First-principles data

zinc-blende GaP (space group F-43m), Sb substitutional on Ga, charge +2, atom: Ga with 4 P at 2.35 to 2.41 Å, 3.9 Å from the defect
functional: DFT (r2SCAN)
ground-state partial charge on gallium from Bader analysis: 0.80 e
Δq_Bader(Ga) relative to the pristine bulk: 0.00 e

H-passivated Si(111) (one H per top Si) with 5.2 per nm² of supplementary H, recoil ejection of H from the surface, 1.15 nm² slab at 0 K, outermost H with 1 bond to substrate Si, launched at 4.29 eV along the outward normal, single run
functional: r2SCAN molecular dynamics
surface-normal KE of H (t = 1.92 fs): 3.72 eV
surface-normal KE of H (t = 4.08 fs): 2.43 eV
surface-normal KE of H (t = 6.82 fs): 1.11 eV
surface-normal KE of H (t = 11.21 fs): 0.38 eV
surface-normal KE of H (t = 20.06 fs): 0.05 eV